Computed values

Crystal & Case & Theory & Remark & Effective co-ordination number of tungsten & max. W displacement from ideal site [angstrom] & Mean distance between zinc and its coordinating neighbours [angstrom] & Shortest bond distance involving zinc [angstrom] & Effective co-ordination number of zinc & max. Zn displacement from ideal site [angstrom] \\
\hline
(Zn, W) co-doped rutile TiO2 with 1 Zn and 1 W on Ti sites in 16 formula units & energetically lowest arrangement found, zero-stress geometry, Fmm2 (No. 42) & r2SCAN+rVV10 & not checked against measurements & 5.9 & 0.03 & 2.054 & 2.019 & 5.9 & 0.02 \\